FeTiF6 (P-1); MS1 (remark: not the ground state); net spin moment 0.00 μB per atom
YCrF6 (R-3), in the unit cell of BiCrF6; r²SCAN+rVV10; net spin moment 0.38 μB per atom
CrRu2Si (R-3m); DFT (PBEsol); net spin moment 0.00 μB per atom
NbVRh2Pt2Zn2 (C222); r2SCAN meta-GGA; net spin moment 0.12 μB per atom